DFT results

cubic Al5Se8 (F-43m, no. 216) by r²SCAN → volume 21.9 Å³/atom
trigonal BaNbAsO6 (P312, no. 149) by r²SCAN → volume 14.7 Å³/atom
orthorhombic Ba3AgIn2 (Cmmm, no. 65) by r²SCAN → volume 36.7 Å³/atom
VMo2Rh9 (P4/mmm) by r²SCAN → volume 13.8 Å³/atom
orthorhombic CsMn2O4 (Pmmn, no. 59) by r2SCAN+U → volume 15.2 Å³/atom
Sr3Pd6PtB2 (R-3m) by r²SCAN → volume 17.5 Å³/atom
rhombohedral W2Mn3Co (R-3m, no. 166) by r²SCAN → volume 12.7 Å³/atom
monoclinic CuCrSe4 (P21/c, no. 14) by r²SCAN → volume 19.3 Å³/atom
hexagonal Sc4InSiC2 (P-6m2, no. 187) by r²SCAN → volume 17.5 Å³/atom
Mg(BH4)2 (P42nm) by r²SCAN → volume 8.6 Å³/atom
CaNi(CO3)2 (R-3) by r2SCAN+U → volume 10.5 Å³/atom
orthorhombic Sr2MgZn3 (Imm2, no. 44) by r²SCAN → volume 27.4 Å³/atom